Within GGA-PBE, Au1 Cu2 Pd1 Sn2 (space group I4mm, No. 107) is found to have a formation energy per atom of -0.18 eV per atom.
Within GGA-PBEsol, Ta2O5 (space group Cmmm) is found to have a formation energy per atom of -2.90 eV per atom. Measurements on Ta2O5 (β) find a formation enthalpy of -489 kcal/mol (powder, 298.15 K, combustion bomb calorimetry).
Within GGA-PBE, Ba4SnPbO8 (space group Cmmm) is found to have a formation energy per atom of -2.19 eV per atom.
Within SevenNet-l3i5 (machine-learned potential), Ga5AlPN5 (space group Cm) is found to have a formation energy per atom of -0.46 eV per atom.
Within BLYP, Bi2 Li9 Sb1 (space group Immm, No. 71) is found to have a formation energy per atom of -0.62 eV per atom.
Within GGA-PBE, Ba6 Bi1 Ga1 O2 (space group P4/mmm, No. 123) is found to have a formation energy per atom of -1.35 eV per atom.
Within MACE-MPA-0 (machine-learned potential), Si2 Yb1 Zr1 (space group Amm2, No. 38) is found to have a formation energy per atom of -0.64 eV per atom.
Within LDA, Ge2BiSbTe5 (space group Cm) (remark: doubtful: it includes the strain energy of another functional's geometry) is found to have a formation energy per atom of -0.03 eV per atom.
B3 Ga1 P4 (space group P-43m, No. 215) was studied in GGA-PBEsol, where its formation energy per atom equals -0.22 eV per atom.
Within GGA-PBE, K1 Ni1 O2 Rb1 (space group Cmcm, No. 63) is found to have a formation energy per atom of -1.14 eV per atom.
Within r²SCAN+rVV10, Mg4Cd3O7 (space group C2/m) is found to have a formation energy per atom of -2.20 eV per atom.
Within PBE+D3(BJ), Nb1 S4 Se4 W3 (space group P3m1, No. 156) is found to have a formation energy per atom of -0.79 eV per atom.
HfZr2Ti3H6 (space group Pm) was studied in GGA-PBE, where its formation energy per atom equals -0.36 eV per atom.
A two-dimensional crystal of I1 O1 Y1 (space group P4/nmm, No. 129) (1-layer) was studied in vdW-DF-C09, where its formation energy per atom equals -3.11 eV per atom.
Within GGA-PBE, a two-dimensional crystal of beta-Nb3Br8 (1-layer) (remark: doubtful: it includes the strain energy of another functional's geometry) is found to have a formation energy per atom of -1.06 eV per atom.
Within SevenNet-0 (machine-learned potential), Co1 Cu1 Ni2 (space group Pmm2, No. 25) is found to have a formation energy per atom of 0.07 eV per atom.
Within LDA, Mn1 Se1 (space group Fm-3m, No. 225) is found to have a formation energy per atom of -0.03 eV per atom. When Mn1 Se1 (α, Fm-3m) is measured, the formation enthalpy is -174.2 kJ/mol (298.15 K, weighted average of high-temperature measurements, vapour pressure and emf).
Within GGA-PBEsol, As4 Ge3 (space group P31c, No. 159) is found to have a formation energy per atom of 0.13 eV per atom.
Zn4Se3S (space group P-43m) was studied in MS2 (remark: doubtful: it includes the strain energy of another functional's geometry), where its formation energy per atom equals -0.68 eV per atom.
Within GGA-PBE, Ag1 Co3 (space group Pm-3m, No. 221) is found to have a formation energy per atom of 0.35 eV per atom.
Within GGA-PBEsol, a two-dimensional crystal of Hf1 S1 Se1 (space group C2/m, No. 12) (1-layer) (remark: doubtful: it includes the strain energy of another functional's geometry) is found to have a formation energy per atom of -1.45 eV per atom.
In2 Ni1 Pd1 Zn2 Zr4 (space group Amm2, No. 38) was studied in WC (remark: doubtful: it includes the strain energy of another functional's geometry), where its formation energy per atom equals -0.47 eV per atom.
Within PET-OMat-S (machine-learned potential), Pb3 Se2 Sn2 Te3 (space group Imm2, No. 44) is found to have a formation energy per atom of -0.41 eV per atom.
A two-dimensional crystal of Bi3 Sb1 Se2 Te4 (space group Pm, No. 6) (1-layer) was studied in LDA (remark: doubtful: it includes the strain energy of another functional's geometry), where its formation energy per atom equals -0.16 eV per atom.
A sheet of HfTe2 (space group P63mc) (1 layer) was studied in vdW-DF-C09 (remark: doubtful: it includes the strain energy of another functional's geometry), where its formation energy per atom equals -0.70 eV per atom.
Ga1 Sb1 Sn2 Te5 (space group P3m1, No. 156) was studied in rev-vdW-DF2 (remark: doubtful: it includes the strain energy of another functional's geometry), where its formation energy per atom equals -0.21 eV per atom.
Within revPBE, ordered InSb0.75As0.25 (space group P-43m, No. 215) is found to have a formation energy per atom of -0.16 eV per atom.
Within GGA-PBE, Au1 Tl2 (space group I4/mcm, No. 140) (remark: doubtful: it includes the strain energy of another functional's geometry) is found to have a formation energy per atom of 0.02 eV per atom.
A two-dimensional crystal of Br4 Cl2 Mg3 was studied in GGA-PBEsol, where its formation energy per atom equals -1.74 eV per atom.
Within LDA, Hf1 O6 Pb1 Sr1 Ti1 (space group I-4, No. 82) (remark: doubtful: it includes the strain energy of another functional's geometry) is found to have a formation energy per atom of -3.14 eV per atom.
Within PBE+D3(BJ), ordered W0.5Mo0.5Te2 (space group Pmn21, No. 31) is found to have a formation energy per atom of -0.17 eV per atom.
Within LDA, ZnGeSn2O6 (space group R3) is found to have a formation energy per atom of -1.67 eV per atom.